r2SCAN run on Rb₂SnClI₅ (I4mm) finished: maximum phonon frequency at Γ (simulation cell) = 266.4 cm⁻¹
PET-MAD-S 1.6 (machine-learned potential) run on PbSiGe2 (P-4m2) finished: maximum phonon frequency at Γ (simulation cell) = 354.7 cm⁻¹, ΔH_mix relative to SiGe (F-43m) and PbGe (F-43m) = 68.40 meV/atom
PET-OMat-S+D3(BJ) (machine-learned potential) run on K2NaNb3S9 (P3m1) finished: maximum phonon frequency at Γ (simulation cell) = 473.9 cm⁻¹
SevenNet-0 (machine-learned potential) run on LaYAl₂O₆ (R32) finished: maximum phonon frequency at Γ (simulation cell) = 728.3 cm⁻¹
PET-OMat-S (machine-learned potential) run on Yb2SeS (P4/mmm) finished: maximum phonon frequency at Γ (simulation cell) = 236.1 cm⁻¹, ΔH_mix relative to YbSe (Fm-3m) and YbS (Fm-3m) = 28.14 meV/atom
r2SCAN run on BaSrZr₂O₆ (R3m) finished: maximum phonon frequency at Γ (simulation cell) = 826.7 cm⁻¹
PBE run on Cd2TeSe (P-4m2) finished: maximum phonon frequency at Γ (simulation cell) = 159.4 cm⁻¹, ΔH_mix relative to CdSe (F-43m) and CdTe (F-43m) = 13.93 meV/atom
LDA run on Ga₄SbAs₂P (P-42m) finished: maximum phonon frequency at Γ (simulation cell) = 334.2 cm⁻¹, ΔH_mix relative to Ga₄As₃P (P-43m) and Ga₄Sb₃P (P-43m) = 19.30 meV/atom
PET-MAD-S 1.6 (machine-learned potential) run on Pb2CdHg3Se2Te4 (Cm) finished: maximum phonon frequency at Γ (simulation cell) = 174.1 cm⁻¹, ΔH_mix relative to PbCd₂SeTe₂ (Cm) and PbHg₂SeTe₂ (Cm) = 3.325 meV/atom
PBEsol run on SnGeSTe (Cm) finished: maximum phonon frequency at Γ (simulation cell) = 194.1 cm⁻¹
PET-MAD-S 1.6 (machine-learned potential) run on Al₃GaP₄ (P-43m) finished: maximum phonon frequency at Γ (simulation cell) = 430.5 cm⁻¹, ΔH_mix relative to AlP (F-43m) and GaP (F-43m) = 0.633 meV/atom
LDA run on MnCdV₂O₇ (C2) (remark: not the ground state) finished: maximum phonon frequency at Γ (simulation cell) = 809.8 cm⁻¹, largest atomic spin magnetic moment = 3.503 μB, ΔH_mix relative to Mn₂V₂O₇ (C2/m) and Cd₂V₂O₇ (C2/m) = 2.530 meV/atom
LDA run on AlGaSb2 (P-4m2) finished: maximum phonon frequency at Γ (simulation cell) = 331.3 cm⁻¹
r2SCAN run on diamond cubic Si (Fd-3m) finished: maximum phonon frequency at Γ (simulation cell) = 518.2 cm⁻¹
PBEsol run on CsRbSnI₆ (F-43m) finished: maximum phonon frequency at Γ (simulation cell) = 159.8 cm⁻¹
GFN1-xTB (tight binding) run on Al₅In₃P₆As₂ (C2) finished: maximum phonon frequency at Γ (simulation cell) = 416.8 cm⁻¹, ΔH_mix relative to In₄P₃As (I212121) and Al₄P₃As (I212121) = -194.1 meV/atom
SevenNet-l3i5 (machine-learned potential) run on thallium gallium diselenide (I4/mcm) finished: maximum phonon frequency at Γ (simulation cell) = 253.6 cm⁻¹
PBEsol run on Pt₂SeS₃, two-dimensional (2D) nanosheet finished: maximum phonon frequency at Γ (simulation cell) = 338.5 cm⁻¹
SevenNet-0 (machine-learned potential) run on Mg2CdZnTe2O2 (Pm) (remark: doubtful: it relaxed to a cell whose proportions differ from the given one's by over 8%) finished: maximum phonon frequency at Γ (simulation cell) = 531.4 cm⁻¹
r2SCAN run on Al₅GaN₄P₂ (P31m) finished: maximum phonon frequency at Γ (simulation cell) = 741.9 cm⁻¹
MACE-MPA-0 (machine-learned potential) run on scandium aluminate (R-3c) finished: maximum phonon frequency at Γ (simulation cell) = 731.5 cm⁻¹
SevenNet-0 (machine-learned potential) run on AlGaPAs (Cm) finished: maximum phonon frequency at Γ (simulation cell) = 379.2 cm⁻¹, ΔH_mix relative to Ga₂PAs (P3m1) and Al₂PAs (P3m1) = -4.489 meV/atom
r2SCAN run on AlB₃P₄ (P-43m) finished: maximum phonon frequency at Γ (simulation cell) = 707.2 cm⁻¹, ΔH_mix relative to BP (F-43m) and AlP (F-43m) = 270.3 meV/atom
LDA run on SbAs₃ (R3m) finished: maximum phonon frequency at Γ (simulation cell) = 225.3 cm⁻¹
PET-OMat-S (machine-learned potential) run on Sc3AlN4 (Pm-3m) finished: maximum phonon frequency at Γ (simulation cell) = 551.1 cm⁻¹, ΔH_mix relative to ScN (Fm-3m) and AlN (Fm-3m) = 125.1 meV/atom
PBE run on Zr₂TiSe₆, two-dimensional (2D) nanosheet finished: maximum phonon frequency at Γ (simulation cell) = 263.3 cm⁻¹
r2SCAN run on SrPbHfTiO₆ (I-4) finished: maximum phonon frequency at Γ (simulation cell) = 819.0 cm⁻¹
PBEsol run on germania (P6₃/mmc) finished: maximum phonon frequency at Γ (simulation cell) = 1085 cm⁻¹
LDA run on CsRbClBr (P4/mmm) finished: maximum phonon frequency at Γ (simulation cell) = 127.3 cm⁻¹
PBE+D3(BJ) run on Li2AlGaI8 (I-42m) finished: maximum phonon frequency at Γ (simulation cell) = 318.8 cm⁻¹
r2SCAN run on GaIn₂B₅N₈ (Pm) finished: maximum phonon frequency at Γ (simulation cell) = 1234 cm⁻¹
PBE run on rock-salt rubidium hydride finished: maximum phonon frequency at Γ (simulation cell) = 567.1 cm⁻¹